DFT results

DFT-HSE06 predicts that In<sub>2</sub>AuCa<sub>3</sub> (P4/mmm) has a volume per atom of 27.2 Å^3/atom.
PET-MAD-S 1.6 (machine-learned potential) predicts that Nb<sub>3</sub>N (R-3c) has an E<sub>f</sub> of -0.71 eV per atom.
SevenNet-0 (machine-learned potential) predicts that W2CoIr3 (R-3m) (remark: not the ground state) has a min. optical phonon freq. at Γ (imag. as negative) of -70.81 cm-1.
DFT-HSE06 gives AgCd<sub>2</sub>Y<sub>3</sub> (P4/mmm) an E<sub>f</sub> of -0.39 eV per atom.
DFT-r2SCAN predicts that MnCr<sub>3</sub>Ta<sub>2</sub> (R-3m) (at the lattice parameters of Ta<sub>2</sub>V<sub>3</sub>Mn) has a min. optical phonon freq. at Γ (imag. as negative) of 120.4 cm-1.
DFT (LDA) gives Nb<sub>2</sub>Ba<sub>2</sub>O<sub>7</sub> (C2/m) (uniaxial strain ε = -3% along [010]) a volume per atom of 19.1 Å^3/atom.
rev-vdW-DF2 gives TlHSe (I4mm) (remark: without LO-TO splitting) an ω<sub>max</sub>(Γ) of 2176 cm-1.
DFT (LDA) gives PbCdF<sub>6</sub> (R-3) ((0001) biaxial strain, ε = +1.5%) a computed E<sub>g</sub> of 2.32 eV.
HSE12 predicts that CaGa2S2Se2 (Cccm) (on the lattice of SrGa2S2Se2) has a computed E<sub>g</sub> of 3.57 eV.
DFT-HSE06 predicts that Li<sub>4</sub>PdY (F-43m) has a computed E<sub>g</sub> of 0.00 eV.
DFT-r2SCAN predicts that LiAu (I4<sub>1</sub>/amd) has a min. optical phonon freq. at Γ (imag. as negative) of 80.27 cm-1.
DFT-PBEsol gives Sc<sub>3</sub>N<sub>2</sub> (R-3m) a min. optical phonon freq. at Γ (imag. as negative) of 138.9 cm-1.
DFT-HSE06 gives YGeS (P4/nmm) a computed E<sub>g</sub> of 0.00 eV.
r²SCAN+rVV10 gives Ge<sub>3</sub>S<sub>2</sub>Se (Cmcm) (remark: doubtful: the gap is so narrow that the bands may be inverted) a harmonic mean of the directional hole effective masses of 0.082 m₀.
OFR2 gives Al<sub>2</sub>CuMo (P4/mmm) a volume per atom of 13.8 Å^3/atom.
DFT-r2SCAN gives Co<sub>2</sub>HfB<sub>2</sub> (I4/mmm) an electronic density of states near the Fermi level (within about 0.2 eV) of 0.330 states/eV per atom, a polarization-averaged intraband plasma energy of 5.880 eV, a ħω_p,ab of 4.801 eV, a free-carrier plasma energy in the c direction of 7.590 eV, a direction-averaged resistivity scaling figure of merit (ρ<sub>0λ</sub>) of 9.396 10⁻¹⁶ Ω m² and a ρ<sub>0λ</sub> within the basal plane of 12.85 10⁻¹⁶ Ω m².